Computed values

DFT (r2SCAN) gives indium at the Σ7 (321)[-111] symmetric tilt grain boundary in fcc copper (Cu substitutional site, 0.7 Å off the boundary plane, 1 solute/0.96 nm²) (remark: this method missed its lab check) a dopant or impurity segregation energy, bulk Cu substitutional site as zero (negative if trapped) of -0.23 eV.